With RPBE, we obtain for boundary diffusion of Sn in hcp Ru along the (10-11)[1-210] symmetric tilt boundary (remark: the same calculation in r2SCAN missed its lab check) an E_a along [1-210], with any defect formation energy included of 3.23 eV, an E_a along [10-1-2], with any defect formation energy included of 3.88 eV, an activation energy difference relative to bulk diffusion, along the easiest direction of -1.22 eV and a lowest grain-boundary diffusion activation energy relative to bulk, including the segregation energy of -1.45 eV. Calculations on W diffusion along the Σ9 (221)[1-10] symmetric tilt grain boundary in bcc Mo with RPBE (remark: the same calculation in r2SCAN missed its lab check) yield an E_a along [1-10], with any defect formation energy included of 1.57 eV, an E_a along [11-4], with any defect formation energy included of 2.64 eV, an activation energy difference relative to bulk diffusion, along the easiest direction of -2.64 eV and a lowest grain-boundary diffusion activation energy relative to bulk, including the segregation energy of -2.64 eV.